Calculated properties

| crystal | space group | case | method | remark | result |
|---|---|---|---|---|---|
| isolated neutral As–Rb atom pair | - | most stable electronic state found | scalar-relativistic r2SCAN | - | energy of the highest occupied orbital at an internuclear distance of 1.3 Å -3.98 eV; energy of the highest occupied orbital at an internuclear distance of 1.4 Å -4.00 eV; energy of the highest occupied orbital at an internuclear distance of 1.5 Å -3.99 eV; energy of the highest occupied orbital at an internuclear distance of 1.6 Å -3.97 eV; energy of the highest occupied orbital at an internuclear distance of 1.8 Å -3.88 eV; energy of the highest occupied orbital at an internuclear distance of 2 Å -3.77 eV |
| gas-phase dipolar dissociation e⁻ + CaH → Ca⁺ + H⁻ + e⁻ | - | - | ωB97M-V//ωB97X-D3(BJ) | not checked against measurements | thermodynamic threshold energy at 0 K 7.05 eV |
| [VO₂(H₂O)₄]⁺(aq) + H₃PO₄(aq) ⇌ [VO₂(H₃PO₄)(H₂O)₃]⁺(aq) + H₂O | - | ligand, in any protonation state: phosphate | PBE0-D3(BJ)/SMD//B3LYP-D4 with no outer waters | not checked against measurements, and ωB97M-V/SMD's mean absolute error on binding constants is 8.1 log units | base-10 logarithm of the equilibrium constant at 25 °C 1.7 |
| amorphous Ga-Zn-O with Ga:Zn = 1:1 | - | Zn atom (neighbours O at 1.88, 1.94 and 2.04 Å; H at 1.68 Å; nearest metal Zn at 2.76 Å; 1.68 Å from the defect) at an O vacancy holding one H (charge 0; as H on metal; the missing O was bonded to 2 Ga and 1 Zn; nearest metals Ga at 1.6 Å, Ga at 2.0 Å, Zn at 2.2 Å, Ga at 3.3 Å and Ga at 3.5 Å) | LAK on r2SCAN geometries | not checked against measurements; a learned potential made the glass; it may ionize in a larger cell; the isotropic part lacks core polarization; this form is never the stable one in HSE06 | A_iso(⁶⁷Zn) 56.5 MHz; zinc-67 principal hyperfine parameter A of smallest magnitude 52.1 MHz; intermediate-magnitude principal value of the ⁶⁷Zn hyperfine tensor 53.5 MHz; largest-magnitude principal component of the zinc-67 hyperfine interaction 63.9 MHz |
| polar orthorhombic (Pca21) HfO2 with Mg on 9.38% of the cation sites and compensating vacancies on 4.69% of the O sites | - | stress-free, one quasi-random Hf29Mg3O61 cell, single domain, axis 1 the long one and 3 along the polarization as counted from fluorite | LDA | not checked against measurements; uncertain, as one strain is very soft | piezoelectric charge constant d31 24.5 pm/V; piezoelectric charge constant d32 -12.6 pm/V; piezoelectric charge constant d15 37.2 pm/V; piezoelectric charge constant d24 42.1 pm/V |
| rhombohedral Sb₂Te₃ | R-3m | Ruᵢ | HSE06 | - | shortest Ru–Te bond length, q = +1 2.74 Å; shortest Ru–Sb bond length, q = -2 2.54 Å |
| lone C ad-atom on W(100) | - | - | RPBE | not checked against measurements | adatom binding energy relative to the free atom (negative = bound) -8.628 eV |
| substrate-free Hf₀.₅Zr₀.₅O₂ film with a thickness of 8 cation layers, cut parallel to the (011) plane of the polar Pca21 crystal | - | polar c axis, alternating Hf and Zr planes, 1×2 supercell, 3 OH⁻ adsorbed on the positive surface and 3 H⁺ on the negative surface per 75 Å² cell | r2SCAN on r2SCAN+rVV10 geometries | not checked against measurements; includes the effect of the field from its faces' net charge; it may have no barrier to the lower form; only metastable | surface excess energy per unit area relative to the parent crystal and gaseous H₂O at 0 K, averaged over both sides 1.030 J m-2; formation energy relative to monoclinic P21/c bulk and gas-phase H₂O at 0 K 356.0 meV per cation |
| the reaction CH3O* → HCHO* + H* on N/Ti-terminated TiN(100) | - | - | harmonic transition-state theory on RPBE//rev-vdW-DF2 | - | log₁₀ of the forward rate constant k_f (s⁻¹) at 200 °C -8.0; log₁₀ of the forward rate constant k_f (s⁻¹) at 300 °C -4.6; log₁₀ of the forward rate constant k_f (s⁻¹) at 400 °C -2.3; log10(k_rev/s⁻¹) at 300 °C, per site at unit coverages 7.8 |
| reaction Mo((CH3)3CNH)((CH3)3CN)(NH3)* → Mo((CH3)3CNH)((CH3)3CN)(NH2)* + H* on Mo/N-terminated β-Mo2N(001) | - | - | harmonic transition-state theory on r2SCAN+rVV10//rev-vdW-DF2 | the same calculation in rev-vdW-DF2 missed its lab check on barriers; the program warned about an electronic state; the barrier may be too low, as DFT didn't follow the whole path | log₁₀ of the forward rate constant k_f (s⁻¹) at 200 °C 5.3; log₁₀ of the forward rate constant k_f (s⁻¹) at 300 °C 6.5; log₁₀ of the forward rate constant k_f (s⁻¹) at 400 °C 7.4; log10(k_rev/s⁻¹) at 300 °C, per site at unit coverages -0.1 |
| W_Ga + H near the interface of amorphous HfO₂ on amorphous InGa₃Zn₂O₈ | - | 5.8 Å from interface 1 on the amorphous InGa₃Zn₂O₈ side | r2SCAN | one site in one model; includes a wider rearrangement of the stack; not checked against measurements | hydrogen binding energy (positive when bound, relative to the free atom) for a charge-conserving reaction at q = +3 2.65 eV; binding energy E_b referenced to an isolated H atom, positive for a bound state, for the Fermi level at the valence band maximum of amorphous InGa₃Zn₂O₈ 4.62 eV; binding energy E_b referenced to an isolated H atom, positive for a bound state, for the Fermi level at the middle of the amorphous InGa₃Zn₂O₈ band gap 3.77 eV; H binding energy with E_F at the conduction band edge of a-InGa₃Zn₂O₈ (free-atom reference, positive = bound) 2.92 eV |
| dehydrated amorphous SiO₂ with 1.4 free OH groups per nm² and strained, exposed Si atoms | - | Si2H6 adsorbed, slab cell with a surface area of 1.45 nm² | optB88-vdW//r2SCAN+rVV10 | not checked against measurements; a lower, reacted state exists; one patch of a glass that a learned potential made; the slab has a lower form | adsorption energy for molecular (undissociated) adsorption, negative if favourable -0.68 eV |